First-principles data

According to r²SCAN+rVV10, the band of the Si-O stretch of OH bonded to Si (mixed with the bend of OH bonded to Si; motion of the slab's own bonds; the lower in wavenumber of 2 such; 3 modes per cell) at the reacting site before the step Sn-O-H* + HfCl4 → Sn-O-HfCl3* + HCl (earlier: SnCl4 binds at O-H and loses Cl as HCl, then H2O replaces the grafted group's Cl with OH, releasing HCl (three times)) on α-cristobalite SiO2(101) with 4.9 single silanols per nm² (1.6 nm² cell) has an average bond length for the stretching mode of 1.625 Å, a longitudinal interatomic force constant (Cartesian IFC) of the bond of 27.0 eV/Å² and a band composition (share of the assigned motion) of 47 %.